Simulation summary

We ran r²SCAN on Sr<sub>3</sub>Ba<sub>5</sub> in Pmm2, orthorhombic and found that its rms Fermi velocity is 2.93 ×10⁵ m/s, its resistivity times mean free path is 122 ×10⁻¹⁶ Ω m², its lowest plasma frequency is 0.65 eV, its highest plasma frequency is 1.59 eV, its resistivity times mean free path along best axis is 66.7 ×10⁻¹⁶ Ω m² and its resistivity times mean free path along worst axis is 311 ×10⁻¹⁶ Ω m².